Computed values

B2O3 (P1); r2SCAN0; magnetic moment 0.00 μ_B/atom
CaUN2 (I41/amd); PBE; magnetic moment 0.47 μ_B/atom
LaHBr2 (P63/mmc); PBE; magnetic moment 0.00 μ_B/atom
NaBaPt4Ga2 (P-6m2); r²SCAN; magnetic moment 0.00 μ_B/atom
MgIn2Se4 (magnesium indium selenide) (I-4); r2SCAN+rVV10; magnetic moment 0.00 μ_B/atom
BaCd2P2 (I41/amd); PBE; magnetic moment 0.00 μ_B/atom
chalcopyrite AuInTe2; r²SCAN; magnetic moment 0.00 μ_B/atom
SbTe (P-3m1); r²SCAN; magnetic moment 0.00 μ_B/atom
Ti3Ni4Al (P4/mmm); PBE; magnetic moment 0.00 μ_B/atom
MnRhIr2Si2 (Pmn21); r²SCAN; magnetic moment 0.69 μ_B/atom
CuMoO4 (cupric molybdate) (P-1); r²SCAN; magnetic moment 0.17 μ_B/atom
AgCuSe (silver copper selenide) (P212121); r2SCAN+rVV10; magnetic moment 0.00 μ_B/atom
SeOBrCl (P-1); r2SCAN+D4; magnetic moment 0.00 μ_B/atom
NaCrO4 (Cmcm); r²SCAN; magnetic moment 0.17 μ_B/atom
FeCr2S4 (Fd-3m); PBEsol; magnetic moment 0.29 μ_B/atom; vs experiment: saturation moment per atom 0.214 μB (spinel)
ZrSiO4 (I41/amd); r2SCAN+D4; magnetic moment 0.00 μ_B/atom
TlI (thallium monoiodide) (Cmcm); r2SCAN+rVV10; magnetic moment 0.00 μ_B/atom
La2O2Te (lanthanum oxytelluride) (P-3m1); r²SCAN; magnetic moment 0.00 μ_B/atom
NdZnSbO (P4/nmm); PBE (remark: 4f moments left out); magnetic moment 0.00 μ_B/atom
LaTc4O12 (Im-3m); r²SCAN; magnetic moment 0.00 μ_B/atom
ZnHfN2 (P3m1); r2SCAN+rVV10; magnetic moment 0.00 μ_B/atom
NaCrN2 (I-42d); r²SCAN; magnetic moment 0.25 μ_B/atom
BaPd2H (Fd-3m); r²SCAN; magnetic moment 0.00 μ_B/atom
LaOsI (P-3m1); r2SCAN+rVV10; magnetic moment 0.00 μ_B/atom
K2Pt (Fm-3m); r2SCAN+rVV10; magnetic moment 0.00 μ_B/atom
LaTiTaO6 (C2); r²SCAN; magnetic moment 0.00 μ_B/atom
TiVMoB7 (P2/m); r²SCAN; magnetic moment 0.00 μ_B/atom
BaCu2Cd(CN)6 (C2/m); r²SCAN; magnetic moment 0.00 μ_B/atom
Ba3Y2UO9 (P63/mmc); r²SCAN; magnetic moment 0.00 μ_B/atom
ScCrZrO5 (Cmc21); PBE; magnetic moment 0.38 μ_B/atom
CoAs2O7 (C2); r2SCAN+U; magnetic moment 0.00 μ_B/atom
AgBiCr2O8 (I-4); PBE; magnetic moment 0.00 μ_B/atom